- near-interface carbon interstitial in SiO<sub>2</sub>/4H-SiC(11-20), defect bonded to 2 O and 1 Si at q = +2 and to 1 O and 2 Si at q = -2, located in amorphous SiO<sub>2</sub> 4.7 Å from interface 1: r2SCAN (remark: one site in one model; includes a wider rearrangement of the stack; not converged with the cell's size; the same calculation in HSE06 missed its lab check) (+2/0) charge transition level above the VBM of 4H-SiC 1.02 eV, (0/-1) charge transition level above the VBM of 4H-SiC 2.13 eV
- pristine Ir(111), N atom (in C6H18HfN3; bonded to 2 C and Hf, and to Ir of the surface; one of 2 alike) of the adsorbed product of the step Hf(NMe2)4 → Hf(NMe2)3* + NMe2*, 0.98 nm⁻² coverage: r²SCAN+rVV10 (remark: the product may have lower forms) N–C bond length 1.47 angstrom, N–Hf bond length 2.13 angstrom, N–Ir bond length to the surface 2.22 angstrom, vertical offset Δz from the highest non-H atom of the pre-adsorption surface 2.4 angstrom
- amorphous form of InGaZnO<sub>4</sub>, In atom (with a share of the trapped electrons; neighbours O at 2.21, 2.22, 2.22 and 2.25 Å; H at 1.97 Å; nearest metal In at 2.87 Å; 1.97 Å from the defect) at an O vacancy holding one H (charge -1; as H on metal; the missing O was bonded to 2 In and 1 Zn; nearest metals In at 2.0 Å, In at 2.1 Å, Zn at 2.4 Å, Ga at 2.8 Å and Ga at 2.9 Å): LAK ΔSCF on r²SCAN geometries (remark: not checked against measurements; a learned potential made the glass; metals trap two of the electrons, and in HSE06 such forms are almost never as stable as charge +1; without the cell's charged background, about 0.2 eV higher per unit of positive charge) In 3d chemical shift in binding energy, referenced to the average of all In sites in the defect-free film -0.25 eV
- a-InGaZnO (In:Ga:Zn = 1:2:1), O atom (bonded to 2 In, 1 Ga and 1 Zn; 3.77 Å from the defect) at interstitial H (charge +1; as a hydroxyl; nearest metals In at 2.7 Å, Ga at 2.9 Å, In at 2.9 Å, Ga at 3.2 Å and Ga at 3.3 Å): LAK on r²SCAN geometries (remark: such values missed their lab check; a learned potential made the glass; includes a lasting rearrangement of the glass) NQCC C_Q for ¹⁷O -0.72 MHz
- 3C-silicon carbide, H<sub>i</sub>–P<sub>Si</sub>, lowest-energy configuration for each charge state: HSE06 (remark: not checked against measurements) ΔE<sub>f</sub> (q = 0) at a hydrostatic volume change ΔV/V<sub>0</sub> = -1.5% -8 meV, ΔE<sub>f</sub> (q = 0) at a hydrostatic volume change ΔV/V<sub>0</sub> = +1.5% 8 meV, formation energy relative to the unstrained crystal at -2% biaxial strain in the (001) plane, most stable orientation, defect charge 0 -6 meV, formation energy relative to the unstrained crystal at +2% biaxial strain in the (001) plane, most stable orientation, defect charge 0 23 meV, change in defect formation energy at -1% strain under uniaxial stress along [110] for charge state 0, most favorable orientation -5 meV, change in defect formation energy at +1% strain under uniaxial stress along [110] for charge state 0, most favorable orientation 2 meV
- diffusion of the B interstitial or interstitialcy along the Σ9 (221)[1-10] symmetric tilt grain boundary in diamond-cubic Si, charge state 0: HSE06 (remark: not checked against measurements) segregation energy relative to the same defect in bulk Si (negative = favorable) -1.21 eV
- the gas-phase ligand exchange SiH2Cl2 + AlCl3 → SiHCl3 + AlHCl2: transition-state theory with Eckart tunneling on PBE0-D3(BJ)//ωB97X-D3(BJ) (remark: not checked against measurements) log10 of the high-pressure-limit rate constant (cm³ molecule⁻¹ s⁻¹) at 100 °C -22.6, log10 of the high-pressure-limit rate constant (cm³ molecule⁻¹ s⁻¹) at 200 °C -21.0, log10 of the high-pressure-limit rate constant (cm³ molecule⁻¹ s⁻¹) at 300 °C -19.9, log10 of the high-pressure-limit rate constant (cm³ molecule⁻¹ s⁻¹) at 400 °C -19.1
- gas-phase reaction PMe2(NEt2) → PMe2 + NEt2: a collision-limit estimate on ωB97M(2)//PBE0-D3(BJ) (remark: not checked against measurements) common logarithm of an upper bound on the high-pressure-limit rate constant in s⁻¹ at 200 °C -12.6, common logarithm of an upper bound on the high-pressure-limit rate constant in s⁻¹ at 300 °C -7.0, common logarithm of an upper bound on the high-pressure-limit rate constant in s⁻¹ at 400 °C -3.0